4H-silicon carbide (P6_3mc), complex formed by a vanadium atom occupying a Si lattice site and a C vacancy defect, 4H polytype, charge +2, spin 1/2, on the hexagonal site of C and the quasi-cubic site of Si, about Cs symmetry, nucleus: Si with 3 C at 1.84 to 1.86 Å, 2.94 Å from the atom with the most spin / r2SCAN on HSE06 geometries (remark: the isotropic part lacks core polarization) / Fermi-contact hyperfine coupling a for silicon-29: 12.7 MHz / b(²⁹Si) (A∥ = a + 2b): -0.98 MHz